Simulation summary

According to optB88-vdW//rev-vdW-DF2, H<sub>2</sub> adsorbed on Mo(321) already carrying 6.3 I adatoms per square nanometre (lateral cell area: 1.11 nm²) (remark: a rough estimate, and no saddle) has an energy barrier for the molecule to penetrate the adlayer, relative to the gas phase of 0.43 eV.

According to r2SCAN, a Ga atom (bonded to 4 O; 3.93 Å from the defect) at interstitial H (charge -1; as a hydroxyl; nearest metals Ga at 2.5 Å, Ga at 2.8 Å, Ga at 2.8 Å, Ga at 2.8 Å and Zn at 3.2 Å) in amorphous Ga-Zn mixed oxide with a molar Ga-to-Zn ratio of 5:1 (remark: such values missed their lab check; a learned potential made the glass; metals trap two of the electrons) has a ⁷¹Ga C_Q of 16.6 MHz and an EFG tensor asymmetry of 0.62.

According to transition-state theory on rev-vdW-DF2 on r2SCAN+rVV10 geometries, one Ne atom on free-standing pristine monolayer InSe (remark: not checked against measurements; rough, by a factor of ten or more; no tunnelling) has a log10(rate/s⁻¹) for single-pore barrier crossing from the gas (p = 1 bar, T = 25 °C) of -34.0 and a log10(rate/s⁻¹) for single-pore barrier crossing from the gas (p = 1 bar, T = 400 °C) of -11.6.

According to rev-vdW-DF2, the elementary step Al(C<sub>2</sub>H<sub>5</sub>)<sub>3</sub>Cl* + NiCl* → Al(C<sub>2</sub>H<sub>5</sub>)<sub>2</sub>Cl* + Ni(C<sub>2</sub>H<sub>5</sub>)Cl* on Al-terminated NiAl(100) (remark: the saddle is only one stage's, and another may be higher; DFT didn't follow the whole path) has a transition-state Al–C bond length for the bond being broken of 2.94 angstrom, a r(C···Ni) of the newly forming bond in the transition structure of 2.11 angstrom, a ν‡ (magnitude of the imaginary frequency, fixed slab) of 43 1/cm, a q<sub>Bader</sub>(ads) at the TS of -2.56 e and a ZPE correction to the forward barrier of -0.03 eV.

At the PBEsol on HSE06 geometries level, Mn on La's site in hexagonal La2O3 (space group P-3m1) (charge +2, spin 1, about C3v symmetry, nucleus: O with 6 La at 2.46 to 2.86 Å, 5.83 Å from the atom with the most spin, mean of 3 alike) shows an isotropic part of the ¹⁷O hyperfine tensor of -0.58 MHz, an axial component of the ¹⁷O hyperfine tensor, (A∥ − A<sub>iso</sub>)/2 of -0.32 MHz, an e²qQ/h for ¹⁷O of 0.67 MHz and an atomic spin population (Voronoi partitioning) of 0.004 electrons.

According to transition-state theory on RPBE with PBEsol's prefactor, one Co atom adsorbed on two Ni monolayers grown pseudomorphically on Cu(100) (remark: not checked against measurements; the added element's arrangement is assumed; the prefactor is assumed, and may be tenfold off) has an adatom-surface atom exchange rate per path at 25 °C of 180 s⁻¹, an adatom-surface atom exchange rate per path at 100 °C of 21000 s⁻¹, an adatom-surface atom exchange rate per path at 250 °C of 4.9e+06 s⁻¹ and an adatom-surface atom exchange rate per path at 400 °C of 9.9e+07 s⁻¹.

At the r2SCAN with half a core hole level, an O atom (neighbours Ga at 1.87 Å (which has 4 O), Zn at 1.91 Å (3 O), Zn at 2.07 Å (4 O), Zn at 2.10 Å (4 O); 2.84 Å from the defect) at an O vacancy (charge +2; the missing O was bonded to 4 Zn; nearest metals Zn at 1.9 Å, Zn at 2.4 Å, Zn at 2.7 Å, Zn at 2.8 Å and Ga at 3.1 Å) in amorphous Ga-Zn mixed oxide with a molar Ga-to-Zn ratio of 1:5 (remark: such values missed their lab check; a learned potential made the glass; includes a lasting rearrangement of the glass) shows an O K-edge absorption onset shift relative to the same atom without the defect of -0.42 eV and an O K-edge absorption centroid shift relative to the same atom without the defect of 0.25 eV.

At the HSE06 level, the Be-Mg pair (BeB–MgB) in c-boron nitride (charge -1, spin 1/2, about Cs symmetry, nucleus: N with 3 B at 1.53 to 1.54 Å and 1 Be at 1.67 Å, 2.42 Å from the atom with the most spin) shows a ¹⁴N A-tensor eigenvalue of smallest magnitude of 5.38 MHz, an intermediate-magnitude principal value of the ¹⁴N hyperfine tensor of 5.46 MHz, a largest-magnitude principal component of the nitrogen-14 hyperfine interaction of 27.6 MHz and a core spin-polarisation contribution to the ¹⁴N Fermi contact term of -7.16 MHz.

According to r2SCAN, a substitutional Ge impurity at the Hf site (GeHf) in hafnon (hafnium silicate) (N↑ − N↓ equivalent to 1 μB at q = +1 and 0 μB at q = 0) (remark: one charge would lose its carrier to a band) has a mass-weighted structural difference ΔQ = (Σ m<sub>i</sub> ΔR_i²)^½ between charge states +1 and 0 of 1.74 amu^½ Å and a max. atomic displacement, +1/0 of 0.08 angstrom.

According to HSE06, Ta in an interstitial position (Ta<sub>i</sub>) in α-alumina (space group No. 167) (μ<sub>tot</sub>(q = +3) = 0 μB, μ<sub>tot</sub>(q = +2) = 1 μB, q = +2 in a metastable atomic configuration) (remark: one charge is never the lowest (negative U); it has rearranged away from the named sites; such energies were too low in their lab check) has an E<sub>em</sub> for electron capture at q = +3 (vertical, if radiative) of 1.57 eV, a vertical defect-to-conduction-band transition energy, initial charge +2 of 3.87 eV, a classical (Franck-Condon) emission energy for radiative hole capture at charge +2 of 4.25 eV and a vertical absorption energy for exciting a valence band electron to the defect at charge +3 of 6.55 eV.

At the PBEsol on HSE06 geometries level, an N dangling bond (backed by two Si) (charge +1; 0.2 Å into the Si0.75Ge0.25 from the interface; nearest its centre are N at 0.0 Å, Si at 1.7 Å and Si at 1.7 Å) in a stack of nitrided SiO2 on Si0.75Ge0.25(110) strained to Si (remark: atoms' shifts narrowly missed their lab check; one small model of the interface; the defect has rebonded away from its first site) shows an initial-state Si 2p XPS shift produced by the defect at a single atomic site 3.9 Å from its center of 0.21 eV, an initial-state O 1s XPS shift produced by the defect at a single atomic site 3.9 Å from its center of -0.04 eV, an initial-state Si 2p XPS shift produced by the defect at a single atomic site 4.0 Å from its center of 0.36 eV and an initial-state Ge 2p XPS shift produced by the defect at a single atomic site 4.0 Å from its center of 0.30 eV.

At the transition-state theory on PBE0-D3(BJ) on r2SCAN+rVV10 geometries level, one Ne atom in InGaZnO<sub>4</sub> in non-crystalline form (remark: not checked against measurements; a learned potential made the glass; uncertain by an order of magnitude or more; a real film may be far more permeable; in some cells a lower path may be missing, or the top is approximate, as no saddle converged) shows a lg P at 25 °C (permeability P in mol/(m·s·Pa), dilute permeant, median over 5 cells) of -57.7, a lg P at 200 °C (permeability P in mol/(m·s·Pa), dilute permeant, median over 5 cells) of -41.6 and a lg P at 400 °C (permeability P in mol/(m·s·Pa), dilute permeant, median over 5 cells) of -33.4.